| Crystal | Space group | Theory | Largest local magnetic moment (spin contribution) [μ_B] |
|---|---|---|---|
| Sr3MnP3 | Cmce | PBE | 2.880 |